First-principles data

| Formula | Symmetry | Method | Result |
|---|---|---|---|
| PdGd2Si3 | P6/mmm | r2SCAN meta-GGA | resistivity times mean free path along worst axis 25.2 ×10⁻¹⁶ Ω m²; spin polarisation of current 3 % |
| Hf4SiC2As | P-6m2 | r2SCAN meta-GGA | band centre from the Fermi level (filled shells, As 4s) -11.35 eV; electrons per atom (filled shells, As 4p) 3.7; band centre from the Fermi level (filled shells, As 4p) -3.30 eV |